Calculated properties

Sc<sub>4</sub>AsSe<sub>3</sub> [No. 65] (+1.5% strain applied along the [010] axis) was studied in r2SCAN, where its atomic volume equals 21 Å3/atom.